Calculated properties

Crystal & Space group & System & Method & Remark & Result \\
\hline
(1 0 0) FeInAs2O8 surface & I-4m2, tetragonal & terminated by 2 O over FeInAs2O4 & r2SCAN+U & - & sphere-integrated magnetic moment of the topmost iron atoms 4.03 μ_B \\
S3 Sr2 Zn1 & Pnma & Al dopant on a Zn site, at the defect's most favorable μ limit & r2SCAN with HSE06 band edges & further charges may be stable & formation energy ΔE$_{f}$ with the Fermi level at the center of the bandgap -0.36 eV \\
trititanium aluminide & Pmmn & neutral Al-site vacancy, Al-rich & DFT-r2SCAN & - & E$_{f}$ (unrelaxed) 3.88 eV; Δμ$_{tot}$ 1 μ_B \\
Cu10Sn3 & P63/m & (10-10) surface, ending in Sn over Cu5Sn & DFT-r2SCAN & - & electron work function 4.70 eV \\